{"formula": "Ru2Co2Cu", "sg": "I4mm, tetragonal", "xc": "GGA-PBEsol", "frequency of the lowest Γ-point optical mode (negative values denote imaginary frequencies) [cm^-1]": 109.9}
{"formula": "Mn2Zn2N", "sg": "P4/mmm, tetragonal", "xc": "MACE-MPA-0 (machine-learned potential)", "volume [A^3/atom]": 12.7}
{"formula": "4H-stannic sulfide", "case": "P = 4 GPa", "xc": "rev-vdW-DF2", "median energy of optical transitions [eV]": 4.606}
{"formula": "La2Mo2C3", "sg": "C2/m, monoclinic", "case": "in the Y2Mo2C3 lattice", "xc": "BEEF-vdW", "electronic DOS in a window of about ±0.2 eV centered on the Fermi energy [states/eV per atom]": 0.459}
{"formula": "Ta12IrRh3", "sg": "Fm-3", "xc": "PET-OMat-S (machine-learned potential)", "volume [A^3/atom]": 17.2}
{"formula": "Y4Hf2As5P", "sg": "Cm, monoclinic", "case": "-2.4% uniaxial deformation along [010]", "xc": "GGA-PBEsol", "volume [A^3/atom]": 21.4}
{"formula": "NiGe", "sg": "P213", "case": "-2% uniaxial strain along [111]", "xc": "GGA-PBEsol", "energy difference ΔE with respect to the unstrained lattice [meV atom⁻¹]": 2.219, "uniaxial stress (+ tensile, − compressive) [GPa]": -2.509}
{"formula": "Fe3Pd4Si", "sg": "I4/mmm, tetragonal", "xc": "AM05", "remark": "not the ground state", "total magnetic moment per atom [μB/atom]": 0.00}
{"formula": "WCo7", "sg": "Fm-3m", "case": "-1% biaxial strain in the (001) plane", "xc": "PBEsol+SOC", "total magnetic moment per atom [μB/atom]": 0.95}
{"formula": "ZrSiS4", "sg": "I41/amd, tetragonal", "case": "P = 4 GPa", "xc": "HSE", "calculated bandgap [eV]": 2.54}
{"formula": "Eu2Pt", "sg": "Fm-3m", "xc": "r²SCAN", "E_form [eV atom⁻¹]": -0.87}
{"formula": "Cs2SrSnGeSe4", "sg": "Cm, monoclinic", "xc": "AM05", "calculated bandgap [eV]": 0.92}